{"compound": "Ga on As's site near the interface of Al2O3 on cation-terminated In0.5Ga0.5As(001)", "system": "7.9 Å into the In0.5Ga0.5As from interface 2, the lower cation-terminated (001) face of In0.5Ga0.5As against Al2O3, at a site bonded to 2 Ga + 2 In", "method": "TASK", "remark": "one site in one model; shallow levels aren't counted", "charge state with minimum formation energy at the In0.5Ga0.5As VBM [e]": 0.00, "q(EF = E_CBM), In0.5Ga0.5As [e]": -2}